Calculated properties

HISS run on an O vacancy with added N near the interface of amorphous Al2O3 on amorphous InGaZnO4, 0.7 Å into the amorphous InGaZnO4 from interface 2 (remark: one site in one model; a lower structure may be missing; not checked against measurements) finished: energy of reaction for passivation, atoms referenced to N2 molecules, Fermi energy at midgap of a-InGaZnO4 (negative = exothermic) = 2.74 eV, ΔE_pass for NH3 → passivated defect + 3/2 H2, EF at midgap of a-InGaZnO4 (negative = exothermic) = 3.96 eV